Computed values

| crystal | space group | case | method | remark | result |
|---|---|---|---|---|---|
| ZrIn2Al(100) surface | #139 | film thickness 6.2 Å | HSE06 hybrid DFT | - | calculated E_gap 0.00 eV |
| ZnIn5Ga4(100) surface | #12 | film thickness 8.4 Å | DFT (PBEsol) | doubtful | electronic density of states near the Fermi level (within about 0.2 eV) 0.473 states/eV per atom |